Hf2MnNi9 in P4/mmm by DFT (r2SCAN) → quadrupole coupling size (Mn) 2.51 MHz, highest NQR line (Mn) 0.753 MHz
Li2CaRuF8 in Cmmm by DFT (r2SCAN) → quadrupole coupling size (Ca) 5.38 MHz, highest NQR line (Ca) 1.05 MHz, field gradient Vzz (Ru) 13.7 ×10²¹ V/m², field gradient's asymmetry (Ru) 0.15, quadrupole coupling size (Ru) 152 MHz, highest NQR line (Ru) 45.5 MHz